the reaction IrCl(CO)3* + AlH2* → Ir(CO)3* + AlH2Cl* on Al/Ir-terminated IrAl(110)
functional: harmonic transition-state theory on RPBE//rev-vdW-DF2
remark: a bond is so stretched that an adsorbate may be little more than its pieces; the barrier may be far too high, as the path may not begin at the reactant's lowest pose; only an estimate, as no saddle converged
log10 of the forward reaction rate per site in s⁻¹ at unit coverages and 200 °C: 4.6
log10 of the forward reaction rate per site in s⁻¹ at unit coverages and 300 °C: 6.0
log10 of the forward reaction rate per site in s⁻¹ at unit coverages and 400 °C: 7.1
log10(k$_{rev}$/s⁻¹) at 300 °C, per site at unit coverages: -10.8

(2×2) phase of fcc-site O on Ir(111) at 1/4 ML coverage, C atom (in C3H5O; bonded to O and C, and to O of the surface) of reacted EtCOOH (split into C3H5O (on Ir and O) and OH (on Ir)), coverage 0.98 per nm²
functional: r²SCAN on r²SCAN+rVV10 geometries
remark: other products may be lower
ground-state partial charge on C from Bader analysis: 1.60 e
net Bader charge of the core-ionized carbon atom, core-hole charge included: 0.42 e
adsorbate Bader electron gain in the core-hole state (overstates charge transfer): 1.30